First-principles data

magnesium vanadium oxide (MgV3O8) (space group P21/c) by r²SCAN+U → other spins edge below the valence band top 1.38 eV, other spins edge above the conduction band bottom 0.06 eV
samarium platinum phosphide (SmPtP) (space group P-6m2) by r2SCAN meta-GGA → mean interband ε2 from 800 to 2500 nm 14
SrAu2SnS4 (space group I222) by r²SCAN+rVV10 → electron mass (along a) 0.33 m_e, electron mass (along b) 0.40 m_e, electron mass (along c) 0.60 m_e
intermetallic YFe6Sn6 (space group Immm) by r2SCAN meta-GGA → elastic constant (C11) 198 GPa, elastic constant (C12) 41.3 GPa, elastic constant (C13) 60.2 GPa, elastic constant (C22) 244 GPa, elastic constant (C23) 45.1 GPa, elastic constant (C33) 196 GPa